Computed values

1. SnK2TeO6(0001) surface (R3): r²SCAN surface energy γ 0.27 J/m²
2. ScBiSr2O6 (P2_1/c): r2SCAN's harmonic phonons zero-point correction to E_g from r2SCAN phonons, excluding lattice expansion -570 meV, band gap renormalization at room temperature (fixed lattice, r2SCAN phonons) -688 meV
3. Ti2HfSc5N8 (P2/m): r²SCAN photon-energy span of the optically clear window above the lowest-lying plasmon mode 0.00 eV, hyperbolic bandwidth 0.09 eV, CIELAB chroma C*_ab 12, CIELAB lightness 44, a* value 11, yellowness (b*) -5
4. lithium trifluoroberyllate (LiBeF3) (C2/c), (110) face: r²SCAN ionization potential (IP) 9.49 eV